{"formula": "unsupported ultrathin film of rutile-phase TiO2 (P42/mnm) consisting of 10 cation planes parallel to (001)", "case": "clean slab", "xc": "PBEsol on r2SCAN+rVV10 geometries", "remark": "not checked against measurements; these methods wrongly put other TiO2 phases below rutile", "energy relative to bulk rutile (P42/mnm) [meV per cation]": 344.2}